{"compound": "AgF₅K₂Pd", "space_group": "P4/mmm", "method": "r²SCAN+rVV10", "ρ [g cm⁻³]": 4.05, "decomposition energy (negative if stable) [meV atom⁻¹]": 87, "E_coh [eV/atom]": 3.60}
{"compound": "CsIrF4", "space_group": "P4/mbm", "method": "r²SCAN+rVV10", "ρ [g cm⁻³]": 6.75, "decomposition energy (negative if stable) [meV atom⁻¹]": 103, "E_coh [eV/atom]": 4.09}
{"compound": "Na2S", "space_group": "P-62m", "method": "r²SCAN+rVV10", "ρ [g cm⁻³]": 2.09, "E_coh [eV/atom]": 3.02, "measured": "Na2S (C1, Fm-3m): density = 1.856 g/cm³; Na2S (Fm-3m): cohesive energy = 2.94 eV per atom (heats of formation)"}
{"compound": "BeMoO₄", "space_group": "P6₄22", "method": "r2SCAN", "ρ [g cm⁻³]": 2.94, "E_coh [eV/atom]": 5.83}